DFT results

Mg<sub>2</sub>AuAl (10-11) surface (space group No. 194), Mg-terminated, with MgAl beneath by DFT (r2SCAN) → Δz of surface Mg (positive away from the slab center) -0.02 Å
Cu<sub>4</sub>P<sub>3</sub>Se<sub>4</sub> (1 0 1) surface (space group No. 2), CuSe-terminated, with P beneath by DFT (r2SCAN) → Δz of surface Se (positive away from the slab center) 0.22 Å, Δz of surface Cu (positive away from the slab center) -1.12 Å
Sr<sub>3</sub>Ge<sub>2</sub>N<sub>2</sub> (0 0 1) surface (space group No. 11), terminated by Sr (out of SrGe), with N, Ge (out of SrGe) and Sr beneath by DFT (r2SCAN) → Δz of surface Sr (positive away from the slab center) -0.08 Å
La4Ge3S12 (space group R3c), (11-20) surface, ending in S (out of LaS2) over LaS (out of LaS2) and GeS by DFT (r2SCAN) → Δz of surface S (positive away from the slab center) 0.04 Å